cadmium zinc sulfide (Cd5ZnS6) (R3, No. 146), -3% equibiaxial strain in (0001)
functional: PBE+D3(BJ)
harmonic mean of the directional hole effective masses: 0.362 mₑ

Ti-Ta-Nb-Ru compound Ti3TaNb4Ru8 (P4mm, No. 99), -0.5% equibiaxial strain in (100)
functional: r2SCAN meta-GGA
average volume per atom: 15 Å³/atom

lead tin oxide (PbSnO2), 2D slab
functional: PBE0@PBE
remark: doubtful
electron affinity: 2.6 eV

InGa2P3 (P3m1), -1.2% biaxial strain in the (11-20) plane
functional: GGA-PBE
average volume per atom: 22 Å³/atom